Computed values

At the ωB97X-D3(BJ) level, gaseous CrH2⁻ (sextet, anion of: chromium dihydride) shows a harmonic normal-mode frequency no. 1 of 4 counted from the lowest of 383 cm⁻¹, a harmonic normal-mode frequency no. 2 of 4 counted from the lowest of 383 cm⁻¹, a harmonic normal-mode frequency no. 3 of 4 counted from the lowest of 1150 cm⁻¹ and a harmonic normal-mode frequency no. 4 of 4 counted from the lowest of 1254 cm⁻¹.
At the r2SCAN on PBEsol geometries level, randomly distributed Cl_C substitutional defects in TiC [Fm-3m, cubic] (defect-to-lattice-site ratio 12.0:100, corresponding to 24% of the carbon positions) shows an approximate percentage of the projected density of states at E_F on Ti atoms of 93 %, an approximate percentage of the projected density of states at E_F on C atoms of 6 % and an approximate percentage of the projected density of states at E_F on Cl atoms of 2 %.
At the transition-state theory on ωB97M-V//r2SCAN+rVV10 level, the reaction PHC(CH3)3* → PH2* + CH2C(CH3)2(g) (β-hydride elimination; the group's β H atom goes to the P atom that bore the alkyl) at the two atoms of one dimer (Ge-PHC(CH3)3 and Ge-H) on otherwise H-covered Si(001)-2×1, with its top layer of Ge (2.36 nm² cell) (remark: not checked against measurements; a lower path may exist) shows a log10(k/s⁻¹) at 400 °C of -9.0, a log10(k/s⁻¹) at 600 °C of -3.6, a log10(k/s⁻¹) at 800 °C of -0.2 and a log10(k/s⁻¹) at 1000 °C of 2.1.
At the rev-vdW-DF2 level, gaseous Ir(cod)(C5H6B) (C5H6B has SMILES B1C=CC=C[CH-]1) (from the crystal with space group P21/c, 4 formula units per primitive cell, hypothetical packing copied from the Rh analogue, an ordered model of a disordered crystal) shows an electric dipole moment of 2.84 D, a mean Ir–B bond distance of 2.416 Å and a mean Ir–C bond distance of 2.216 Å.
At the r2SCAN level, O-deficient, Mg-doped monoclinic HfO2 (P21/c), 9.38% of cation sites holding Mg and 4.69% of O sites empty for charge neutrality (fully relaxed Hf29Mg3O61 supercell, one special quasi-random structure) shows an average low-frequency dielectric constant at constant strain of 16.5, a lowest principal clamped static permittivity ε^S of 14.5, an intermediate principal clamped static permittivity ε^S of 17.2 and a maximum principal value of the clamped static dielectric tensor (constant strain) of 17.9.
According to RPBE ΔSCF on r2SCAN+rVV10 geometries, an N atom (bonded to H, C and N, and to Rh of the surface) of intact adsorbed benzotriazole on clean (111) surface of rhodium (adsorbed at an areal density of 1.01/nm²) (remark: not checked against measurements) has a core-level N 1s binding-energy shift (relative to N bonded to H, C and N in gaseous benzotriazole, after adding the adsorbate-free surface's work function) of -1.56 eV.
At the RPBE//rev-vdW-DF2 level, adsorbed SiF2I2 on Si-terminated C54-TiSi2(111) (remark: the same calculation in rev-vdW-DF2 missed its lab check) shows an adsorbate binding energy (negative = attractive) of 0.23 eV and a ΔE_form (ref. HF(g), SiH4(g), HI(g), H2(g)) of -3.14 eV.
According to r2SCAN+rVV10, NF3 adsorption on the bare alpha-quartz SiO2(0001) slab capped by siloxane bridges (coverage 0.70 × 10¹⁴ cm⁻², molecular state) has a net charge of the adsorbed species by Bader partitioning of -0.01 e and a ΔE_vac on adsorption of -0.07 eV.
At the r2SCAN ΔSCF on r2SCAN+rVV10 geometries level, a Si atom (in C3H9Si; bonded to 3 C, and to N of the surface) of the adsorbed product of the step N-H* + SiMe3(NMe2) → N-SiMe3* + HNMe2 on non-crystalline Si3N4 functionalized with NH2 at 4.3 groups/nm² and NH at 4.3 groups/nm² (adsorbed at an areal density of 0.86/nm²) (remark: not checked against measurements; one small patch, and a learned potential made the glass; the surface is metastable, as it has a lower form; the product may have lower forms) shows a Si 2p3/2 core-level shift (CLS) referenced to Si with one N and 3 C neighbors in the free SiMe3(NMe2) molecule of -1.36 eV, an initial-state part of the Si 2p3/2 shift (relative to Si bonded to N and 3 C in gaseous SiMe3(NMe2)) of -0.33 eV and a final-state (screening) part of the Si 2p3/2 shift (relative to Si bonded to N and 3 C in gaseous SiMe3(NMe2)) of -1.03 eV.
At the HSE06-D3(BJ)//r2SCAN+rVV10 level, the reaction In(HCOO)2* + F* → In vacancy + InF(HCOO)2(g) at a top In atom (originally bonded to 6 F) on InF3(01-12) (surface area of 1.17 nm² per cell) (remark: not checked against measurements; a state may be metastable) shows a desorption energy of the volatile etch product of 4.57 eV.
At the r2SCAN+rVV10 level, the reaction S(g) → S(surface) on initially clean NiAl(110) after adsorption of 13.0 S atoms per nm² (surface area of 0.92 nm² per cell) (remark: this method missed its lab check; a rebuilt layer, which a real surface needn't reach) shows an average ΔE of reaction over the coverage range from zero to the present coverage of -4.40 eV.
According to transition-state theory on r2SCAN+rVV10, the reaction O-H* + HfCp(NMe2)3 → O-Hf(C5H5)(NMe2)2* + HNMe2 (HfCp(NMe2)3 = (cyclopentadienyl)tris(dimethylamido)hafnium) at a full inhibitor layer of hexanethiol (bound by HexSH + OH* → C6H13S* + H2O; 4.2 per nm²) on amorphous HfO2 with 6.7 OH per nm² (1.19 nm² cell, gas at 10 Pa) (remark: not checked against measurements; from a constrained structure, not a true saddle; one patch of a glass that a learned potential made; with estimated vibrations) has a log10(ν / s⁻¹) of the reaction out of the adsorbed state at 250 °C of 8.1 and a log10 of the rate constant from the adsorbed state in s⁻¹ at 250 °C of -40.6.
According to r2SCAN+rVV10, one Ar atom in borophosphosilicate glass (Si28B6P4O75, B:P:Si = 3:2:14) (saddle point at one cell's bottleneck, ring of 7 Si + 1 B + 3 P + 11 O, center 2.36 Å from the closest atom of the pristine glass, closest contact d(Ar–O) = 2.69 Å) (remark: the glass is a bond-switching model) has an argon partial charge from Bader analysis of 0.00 e, a maximum atomic displacement of the glass of 0.54 Å and a strain energy stored in the glass of 0.40 eV.
According to DD-RSH-CAM, As on O's site in Dy2O3 [Ia-3] has a distance between As and its nearest neighbor O in the +5 charge state of 1.73 Å, an off-centre displacement of the As atom at charge +5 of 2.25 Å, a distance between As and its nearest neighbor O in the +3 charge state of 1.80 Å, an off-centre displacement of the As atom at charge +3 of 2.20 Å, a distance between As and its nearest neighbor O in the +1 charge state of 1.86 Å and an off-centre displacement of the As atom at charge +1 of 1.40 Å.
According to ωB97X-D3(BJ), the post-reaction complex of the abstraction MoOF4 + H → MoOF3 + HF in the gas phase (in the doublet electronic state) has a ΔS(298 K, 1 bar) relative to separated reactants of -62.6 J/(mol K), a q_Hirshfeld (first reactant fragment) of -0.25 e and a sum of atomic spin populations over the first reactant of 1.00.
At the B2GP-PLYP-D3(BJ)//ωB97X-D3(BJ) level, the gas-phase dissociative ionization e⁻ + AlH(SiMe3) → Al(SiMe3)⁺ + H + 2 e⁻ (remark: not checked against measurements) shows a thermodynamic energy threshold E_thr at 0 K of 8.72 eV.